formula & symmetry & functional & remark & result & expt. \\
\hline
BiCuO2 & P21/m & HSE & - & calculated least direct gap 2.22 eV; calculated band gap with spin-orbit coupling 1.75 eV & - \\
Ru3FeSi6 & Pbcn, orthorhombic & HSE & - & calculated least direct gap 1.30 eV & - \\
Cs3SrBiZrTe3 & P21 & HSE & - & calculated least direct gap 2.07 eV & - \\
NdTiNbO6 & P3 & r2SCANh & 4f levels left out & calculated least direct gap 4.93 eV; calculated band gap with spin-orbit coupling 4.92 eV & - \\
Ge9O3N10 & P21/m, monoclinic & HSE & - & calculated least direct gap 3.75 eV & - \\
Ti2CaO5 & Cmcm, orthorhombic & HSEsol & - & calculated least direct gap 4.15 eV; density 3.94 g/cm³; energy above competing phases 25 meV/atom & - \\
hafnia & Pnma, orthorhombic & PBE0 & - & calculated least direct gap 7.04 eV; density 8.21 g/cm³ & HfO2 (phase not stated): smallest direct gap = 5.9 eV; HfO2 (tetragonal, P42/nmc): density = 10010 kg/m³, or 10.01 g/cm³ \\
La2SO10Se2 & C2/c, monoclinic & HSE & - & calculated least direct gap 5.84 eV & - \\
AlSeBr & P63mc, hexagonal & r2SCAN+rVV10 & - & calculated least direct gap 3.21 eV; calculated band gap with spin-orbit coupling 3.04 eV & - \\
ordered GeSe0.25S1.75 & C2/c, monoclinic & optB86b-vdW & - & calculated least direct gap 1.07 eV & - \\
TlAgZn2As2Se4S2 & I222 & HSE & - & calculated least direct gap 2.02 eV & - \\
lithium thioindate & Fd-3m, cubic & HSE & - & calculated least direct gap 2.83 eV & LiInS2 (orthorhombic, Pna21): band gap = 3.57 eV (direct) \\
gold(I) sulfide & Pn-3m, cubic & HSE & - & calculated least direct gap 2.81 eV; calculated band gap with spin-orbit coupling 2.35 eV & - \\
BaMnAsF & P4/nmm & HSE & - & calculated least direct gap 1.86 eV; calculated band gap with spin-orbit coupling 1.82 eV & - \\
AlInO3 & Pnma, orthorhombic & HSE & - & calculated least direct gap 4.38 eV; calculated band gap with spin-orbit coupling 4.37 eV & - \\
beta-indium(III) selenide & R-3m, rhombohedral & HSE & - & calculated least direct gap 0.88 eV; calculated band gap with spin-orbit coupling 0.33 eV & smallest direct gap = 1.16 eV (β, in the basal plane, 300 K, optical absorption), band gap = 1.31 eV (β) \\